Compound	Symmetry	System	Method	Remark	Lowest principal value of the migration dipole tensor, P_saddle − ⟨P_ground⟩ with the ground state averaged over its orientations (positive when it dilates the lattice) [eV]	Intermediate principal value of the saddle-point elastic dipole tensor relative to the orientation-averaged ground state (positive = expansive) [eV]	max. principal value of the migration dipole tensor, transition state minus orientational average of the ground state (> 0 for expansion) [eV]
cubic BAs	F-43m	Hf migration by the interstitial mechanism, path: the lowest for long-range travel, charge 0	DFT (r2SCAN)	not checked against measurements	-4.1	2.3	19.9